Computed values

formula  system  method  remark  result
CHF3 adsorbed on dried amorphous SiO2, with strained, exposed Si and 1.4 free OH per nm²  coverage 0.69 per nm², intact  RPBE-D3//r²SCAN+rVV10  the same calculation in r2SCAN+rVV10 missed its lab check; one small patch, and a learned potential made the glass; the surface is metastable, as it has a lower form  adsorption energy (negative if bound) -0.33 eV
CF3 on fluorinated alpha-Al2O3(0001) with 15.3 bridge-bonded F per nm²  molecularly adsorbed at 0.73 per nm²  HSE06-D3//r²SCAN+rVV10  not checked against measurements  adsorption energy (negative if bound) -0.15 eV
N2/m-HfO2(-111) (clean surface)  molecularly adsorbed at 0.76 per nm²  rev-vdW-DF2//r²SCAN+rVV10  -  adsorption energy (negative if bound) -0.32 eV
N2H4 adsorbed on Mo(110) precovered with 3.6 Br per nm²  1.12 nm² cell  rev-vdW-DF2  this method missed its lab check on clean surfaces  adsorption energy (negative if bound) -1.74 eV; change in adsorption energy from the clean surface (positive if weaker) -0.01 eV
CH2F2 adsorbed on Rh(111)  -  r²SCAN+rVV10//rev-vdW-DF2  the same calculation in rev-vdW-DF2 missed its lab check; the slab's lower magnetic state isn't used  adsorption energy (negative if bound) -0.34 eV; formation energy (against HF(g), CH4(g) and H2(g)) 1.48 eV
CH3C(CH2)CH3* on N/Ti-terminated TiN(100)  -  RPBE//rev-vdW-DF2  the same calculation in rev-vdW-DF2 missed its lab check  adsorption energy (negative if bound) 0.29 eV; formation energy (against CH4(g) and H2(g)) 3.97 eV
TiI4(ads) on clean Ru(0001)  molecularly adsorbed at 0.99 per nm²  r²SCAN+rVV10  this method missed its lab check; partly dissociated, with a bond stretched by over 18%; at best metastable, as a reacted form is lower in r2SCAN+rVV10  adsorption energy (negative if bound) -5.86 eV
Ti(OiPr)4 adsorbed on bare monoclinic ZrO2(-111)  coverage 0.56 per nm², intact  ωB97M-V//r²SCAN+rVV10  not checked against measurements; at best metastable, as a reacted form is lower in r2SCAN+rVV10  adsorption energy (negative if bound) -4.00 eV
Si(100)-(2×1) with one NH2 and one H on each dimer (NH2 all on the same side of the row) and adsorbed H2O2  molecularly adsorbed at 0.85 per nm²  r²SCAN+rVV10  not checked against measurements; at best metastable, as a reacted form is lower in r2SCAN+rVV10  adsorption energy (negative if bound) -0.66 eV
HF on (110)-oriented tetragonal MoSi2 with a mixed Mo/Si terminating layer  -  RPBE//rev-vdW-DF2  the same calculation in rev-vdW-DF2 missed its lab check  adsorption energy (negative if bound) -0.08 eV
N2O on NH2/NH-covered amorphous Si3N4 (4.3 and 4.3 per nm², respectively)  molecularly adsorbed at 0.86 per nm²  ωB97M-V//r²SCAN+rVV10  not checked against measurements; one small patch, and a learned potential made the glass; the surface is metastable, as it has a lower form  adsorption energy (negative if bound) -0.42 eV
Al(C2H5)3 adsorbed on the mixed aluminum/nickel-terminated (110) face of NiAl already covered with 3.2 C2H5 species per square nanometer  surface cell area 0.94 nm²  r²SCAN+rVV10//rev-vdW-DF2  the same calculation in rev-vdW-DF2 missed its lab check on clean surfaces  adsorption energy (negative if bound) -1.37 eV; change in adsorption energy from the clean surface (positive if weaker) 0.00 eV
WCl5 adsorbed on bare RuAl(110)  coverage 1.00 per nm², intact  r²SCAN+rVV10  this method missed its lab check; at best metastable, as a reacted form is lower in r2SCAN+rVV10  adsorption energy (negative if bound) -4.52 eV
aniline adsorbed on bare β-Mo2N(001)  molecularly adsorbed at 0.69 per nm²  vdW-DF2  the same calculation in r2SCAN+rVV10 missed its lab check; the surface is metastable, as it has a lower form  adsorption energy (negative if bound) -1.13 eV
WCl5 adsorbed on the W(110) surface  -  rev-vdW-DF2  this method missed its lab check; some starts fell apart, so it may be short-lived  adsorption energy (negative if bound) -5.70 eV; formation energy (against W(s), HCl(g) and H2(g)) -6.40 eV
C2H2/γ-TiAl(110) (Al-terminated)  -  rev-vdW-DF2  this method missed its lab check  adsorption energy (negative if bound) -2.66 eV; formation energy (against CH4(g) and H2(g)) 1.84 eV